pseudobrookite-type Sc2TiO5 was studied in rigid-ion Morse (force field), where its lowest zone-centre optic mode frequency (negative when imaginary) equals 105.7 1/cm.
A neutral platinum vacancy (V_{Pt}) (next to 7 Mg, 1 Mn and 4 Pt) in Mg-Mn-Pt compound Mg5MnPt6 [Immm, No. 71] (24-atom supercell, referenced to the pure elements) was studied in DFT (r2SCAN), where its formation energy E_f equals 2.06 eV.
Within DFT (r2SCAN), a neutral gallium antisite on the antimony site (Ga_{Sb}) (next to 1 Al and 3 Ga) in Ga4Al2P3Sb3 [Pm, No. 6] (24-atom supercell, referenced to the pure elements) (remark: doubtful) is found to have a formation energy E_f of 0.98 eV.
Within DFT (r2SCAN), a neutral bromine vacancy (V_{Br}) (5-fold site) in ordered CsBr0.6I0.4 [C2/m, No. 12] (periodic cell with 30 atoms) is found to have a total magnetic moment per cell of 1 Bohr magnetons and a maximum local spin moment of 0.030 Bohr magnetons.
CdZnHg2Se3Te [Cm, No. 8] was studied in PET-OMAD-S (machine-learned potential), where its cell volume per atom equals 28.3 Å³ per atom.
Within DFT (PBEsol), a neutral Zn vacancy (site 3 of 4) in CdZnO2 [Cm] (32-atom cell) (remark: doubtful: the moment doesn't fit the electron count, so bands are partly filled on this k-mesh) is found to have a total magnetic moment per cell of 1.728 Bohr magnetons and a maximum local spin moment of 0.306 Bohr magnetons.
Within DFT (r2SCAN), a (100) slab of Ge3Si2C [I-4m2, No. 119] (5.5 Å slab, dangling bonds saturated with H) is found to have an electron affinity χ of 3.59 eV.
Within PET-OMat-S (machine-learned potential), the neutral arsenic self-interstitial (As_{i}) in HfZrTiPdNi3As4 [P1, No. 1] (33-atom supercell, referenced to the pure elements) is found to have a formation energy E_f of 1.39 eV.
Within DFT (PBEsol), Pd2CuSn [Pmmm] is found to have an electronic DOS in a window of about ±0.4 eV centered on the Fermi energy of 0.457 states/eV per atom.
Within hybrid DFT (HSE06), Y4N2Br5Cl [Cm, No. 8] is found to have a calculated band gap E_g of 2.95 eV.
A germanium atom occupying a bismuth lattice site (Ge_{Bi}) (site 3 of 4) in bismuth monobromide [P-1, No. 2] (1 of 16 replaced) was studied in r2SCAN+D3(BJ), where its substitution energy equals 1.17 eV.
Within DFT (PBEsol), a (11-20) slab of Ag-Cu compound AgCu2 [P-3m1, No. 164] (6.7 Å thick) is found to have a workfunction of 4.39 eV.
TaSnS2Se2 [P-3m1, No. 164] was studied in OFR2, where its electronic DOS in a window of about ±0.4 eV centered on the Fermi energy equals 0.300 states/eV per atom.
Ti6V2CN3 [Cm, No. 8] was studied in r2SCAN+rVV10, where its electronic DOS in a window of about ±0.4 eV centered on the Fermi energy equals 0.611 states/eV per atom.
Within PET-OMAD-S (machine-learned potential), a gallium atom occupying a silicon lattice site (Ga_{Si}) (site 4 of 5) in ordered Ge0.125Si0.875 [Pmma, No. 51] (1 of 28 replaced) is found to have a substitution energy of 0.27 eV.
Within hybrid DFT (HSE06), the Pd-Cd-Ga compound Pd6CdGa [P-6m2, No. 187] (remark: doubtful: the cell and its end members may not have kept one structure) is found to have an E_mix (ref. Pd3Cd and Pd3Ga, both P63/mmc) of 18.35 meV per atom.
A neutral aluminum vacancy (V_{Al}) in scandium nickel aluminum oxide ScNiAlO4 [Imma, No. 74] (28-atom supercell, referenced to the pure elements) was studied in DFT (r2SCAN) (remark: not the ground state; doubtful), where its formation energy E_f equals 10.16 eV.
Within DFT (LDA), Li substituting for Al in zinc-blende AlAs [F-43m] (1 in 16) (remark: doubtful: the moment doesn't fit the electron count, so bands are partly filled on this k-mesh) is found to have a total magnetic moment per cell of 0.886 Bohr magnetons and a maximum local spin moment of 0.062 Bohr magnetons.
Within SOGGA, the calcium platinum aluminum silicide CaPt2AlSi [P4/nmm, No. 129] is found to have an electronic DOS in a window of about ±0.4 eV centered on the Fermi energy of 0.541 states/eV per atom.
the Co-Cu-Al compound Co3CuAl4 [P4/mmm, No. 123] was studied in DFT (PBEsol), where its lowest zone-centre optic mode frequency (negative when imaginary) equals 118.5 1/cm.
A neutral tantalum antisite on the selenium site (Ta_{Se}) in a sheet of tantalum diselenide (selenium-rich, 36 atoms/cell) was studied in DFT (r2SCAN), where its formation energy E_f equals 6.36 eV.
PrFeSi [P4/nmm] was studied in DFT (PBEsol), where its cell parameter a equals 3.988 Å, its c lattice constant equals 6.591 Å, its density equals 7.125 g/cm^3, its mean distance to the closest neighbouring atom equals 2.503 Å and its shortest interatomic distance equals 2.304 Å. Experimentally, PrFeSi (P4/nmm) has a = 4.072, c = 6.927 Å (PbFCl type).
The (11-20) surface of SrCu3 [P63/mmc] (10.4 Å film) was studied in DFT (PBEsol), where its calculated band gap E_g equals 0.00 eV.
Within r2SCAN+D3(BJ), a freestanding sheet of hafnium zirconium titanium sulfide Hf2ZrTi2S10 [C2/m, No. 12] (1 ML) is found to have a mean distance to the closest neighbouring atom of 2.469 Å, a distance between the outermost atomic planes of 2.918 Å, a cell parameter a of 3.561 Å and a lattice parameter b of 30.77 Å.